Simulation summary

1. Ag2Ta2P3Cl3 [Amm2]: SCAN density of states within about 0.2 eV of the Fermi energy 0.464 states/eV per atom
2. Ga6SSe2Te6, sheet: PBE (remark: doubtful) E$_{vac}$ − E$_F$ 4.94 eV
3. h-BN [P63/mmc], +1.2% biaxial strain in the (0001) plane: r²SCAN+rVV10 elastic strain energy 8.253 meV/atom, mean in-plane stress (negative in compression) 12.78 GPa
4. VMnAl2B2 [Amm2]: PBEsol net magnetic moment μ 0.11 μB/atom
5. Ge$_3$N$_8$Si$_3$ [Pm], -3% axial strain in the [001] direction: PBE calculated band gap 3.41 eV
6. GaNi$_2$Ru [Fm$\bar{3}$m]: PBEsol density of states within about 0.2 eV of the Fermi energy 1.489 states/eV per atom, mean carrier speed at the Fermi energy 1.548 10⁵ m/s, spin polarization near E$_F$ -44.74 %, max. atomic spin moment m$_s$ 0.689 μ_B
7. quartz-type AsBO$_4$: SevenNet-0 (machine-learned potential) E$_f$ -1.67 eV atom⁻¹
8. CHf$_2$Sn MAX phase [P6$_3$/mmc]: PBE density of states within about 0.2 eV of the Fermi energy 0.375 states/eV per atom